Calculated properties

Within PET-OMat-S (machine-learned potential), Ba<sub>2</sub>SbSiAs in P2<sub>1</sub>/m, no. 11 is found to have a lowest optical phonon at the zone centre (negative if imaginary) of 29.96 cm⁻¹.
SrV10O15 in Cmce (+3% uniaxial strain along [010], other dimensions held) was studied in MACE-MPA-0 (machine-learned potential) (remark: doubtful: it relaxed to a cell whose proportions differ from the given one's by over 8%), where its lowest optical phonon at the zone centre (negative if imaginary) equals -237.6 cm⁻¹.
Within PET-OMAD-S (machine-learned potential), HfZr<sub>4</sub>C<sub>4</sub> in I4/m, no. 87 is found to have a lowest optical phonon at the zone centre (negative if imaginary) of 124.9 cm⁻¹.
SnPd<sub>4</sub>U in F-43m, no. 216 was studied in DFT-PBEsol (remark: doubtful), where its lowest optical phonon at the zone centre (negative if imaginary) equals -75.93 cm⁻¹.
C16H10O4S10 in P-1 (at 2 GPa) was studied in PET-MAD-S 1.6+D3(BJ) (machine-learned potential), where its lowest optical phonon at the zone centre (negative if imaginary) equals 36.70 cm⁻¹.
NbAlO<sub>4</sub> in P2<sub>1</sub>2<sub>1</sub>2, no. 18 (biaxial ε<sub>∥</sub> = +1%, (100) plane) was studied in DFT-PBEsol, where its lowest optical phonon at the zone centre (negative if imaginary) equals 129.4 cm⁻¹, its mean electronic relative permittivity equals 5.529 and its long-wavelength refractive index (mean over directions) equals 2.351.
Within PET-OMAD-S (machine-learned potential), Al<sub>2</sub>ZnW in Pmm2, no. 25 is found to have a lowest optical phonon at the zone centre (negative if imaginary) of 90.13 cm⁻¹.
Ga<sub>2</sub>Mo in P6<sub>2</sub>22, no. 180 was studied in PET-OMAD-S (machine-learned potential), where its lowest optical phonon at the zone centre (negative if imaginary) equals 50.40 cm⁻¹.
Within PET-MAD-S 1.6 (machine-learned potential), Pb2HFBr2 in No. 115 (remark: doubtful: it relaxed to a cell whose proportions differ from the given one's by over 8%) is found to have a lowest optical phonon at the zone centre (negative if imaginary) of -85.60 cm⁻¹.
Within DFT-PBEsol, In<sub>2</sub>AuNi<sub>5</sub> in I4/mmm, no. 139 is found to have a lowest optical phonon at the zone centre (negative if imaginary) of 36.60 cm⁻¹.
Within PET-OMat-S (machine-learned potential), NiPd<sub>2</sub>Fe<sub>3</sub> in Imma, no. 74 is found to have a lowest optical phonon at the zone centre (negative if imaginary) of 100.8 cm⁻¹.
Pt<sub>9</sub>FeTi<sub>2</sub> in P4/mmm, no. 123 was studied in PET-OMat-S (machine-learned potential) (remark: not the ground state), where its lowest optical phonon at the zone centre (negative if imaginary) equals 61.65 cm⁻¹.
PbKF<sub>3</sub> in Pm-3m, no. 221 was studied in PBEsol+D3, where its lowest optical phonon at the zone centre (negative if imaginary) equals -137.0 cm⁻¹.
NiPdCo<sub>2</sub>Sn<sub>4</sub> in Amm2, no. 38 was studied in PET-OMat-S (machine-learned potential), where its lowest optical phonon at the zone centre (negative if imaginary) equals 26.38 cm⁻¹.
C<sub>8</sub>H<sub>7</sub>ClO<sub>2</sub>Ru in P-1, no. 2 was studied in rVV10, where its lowest optical phonon at the zone centre (negative if imaginary) equals 37.07 cm⁻¹.
Al<sub>4</sub>CdY in F-43m, no. 216 was studied in DFT-PBEsol, where its lowest optical phonon at the zone centre (negative if imaginary) equals 71.47 cm⁻¹.